Computed values

cubic NiS₂ / r2SCAN / shear modulus G 70 GPa / E-modulus 168 GPa
orthorhombic AgPbBr₃ [Cmcm, orthorhombic], (001)-oriented surface / r²SCAN+rVV10 / surface formation energy 0.3 J/m^2
SrZrO3 [Pnma] / PBEsol / hydrogenic donor ionization energy E_D 10.5 meV / orbit radius of a donor electron in the hydrogenic model 18.1 Å / static dielectric constant for point-charge screening 37.9
orthorhombic ScZr₂N₂ [Immm, orthorhombic] / r2SCAN / shear modulus G 98 GPa / E-modulus 246 GPa
orthorhombic Cd₂ZnS₃ [Imm2, orthorhombic] / G0W0 from r²SCAN (with r²SCAN's spin-orbit coupling added) / smallest vertical gap minus band gap by single-shot GW including spin-orbit effects 0.00 eV
chalcopyrite AgInS₂ [I4̄2d, tetragonal], (110)-oriented surface / r2SCAN / ΔE_ads of undissociated CH₄ at the r²SCAN level -0.14 eV
Ga2BiAs [I-42d], face: (0 0 1) / a learned potential, on slabs that it relaxed and DFT didn't / weighted surface energy ⟨γ⟩ from the Wulff construction (slabs optimised with an ML potential, not with DFT) 0.67 J/m^2 / area fraction of the dominant facet family in the Wulff shape (MLIP-relaxed slabs, no DFT relaxation) 56 % / flatness of the equilibrium crystal shape from slabs relaxed with a machine-learning potential rather than DFT 1 / elongation of the Wulff construction from slabs optimized with a machine learning interatomic potential but not with DFT 1.02 / equilibrium morphology sphericity (slabs optimised by ML potential, not by DFT) 0.94 / area fraction of {001} facets in the Wulff shape (MLIP-relaxed slabs, no DFT relaxation) 1.7 %
orthorhombic Na₂CdTe₂ [Ibam, orthorhombic] / G0W0 from r²SCAN (with r²SCAN's spin-orbit coupling added) / computed G0W0+SOC direct band gap 2.60 eV / smallest vertical gap minus band gap by single-shot GW including spin-orbit effects 0.00 eV
orthorhombic Pd₃Sn₂P [Cmc2₁, orthorhombic] / r2SCAN / volumetric mass density 8.91 g/cc / energy above the lowest-energy combination of other phases 42 meV atom⁻¹ / cohesion energy 4.15 eV atom⁻¹ / total DOS at the Fermi energy 0.30 per eV per atom
triclinic Ga₁₁CrSe₃₀ [P1, triclinic], (010)-oriented surface / r²SCAN+rVV10 / surface formation energy 0.1 J/m^2
monoclinic BiIn₇Sb₂₄S₄₈ [Cm, monoclinic] / HSE06+D3 / magnetic moment 0.0 μ_B/atom
cubic Rb₃Sn₄ [I4̄3m, cubic], (321)-oriented surface / r2SCAN (remark: perhaps lowered by a distortion) / surface formation energy 0.0 J/m^2
monoclinic MnSi₁₇N₂₄ [Pm, monoclinic] / r2SCAN / largest local moment 2.28 μ_B / volume magnetization μ_0M 0.00 T / energy gain of the FM state over the most stable alternative spin configuration -2 meV per magnetic atom
A15 Nb₃Sb, (211)-oriented surface / the study of adsorption in HSE06 (starting from r²SCAN's structures) / adsorption energy E_ads of H at the HSE06 level -1.23 eV / adsorption energy E_ads of S at the HSE06 level -3.77 eV / difference in adsorption energies (H minus S) at the HSE06 level 2.54 eV
orthorhombic BaGaF₅ [P2₁2₁2₁, orthorhombic] / HSE06 / computed band gap E_g 8.6 eV
triclinic Li₄Ni₃Ti₃Sb₂O₁₆ [P1, triclinic] / r²SCAN+U / shear modulus G 64 GPa / E-modulus 163 GPa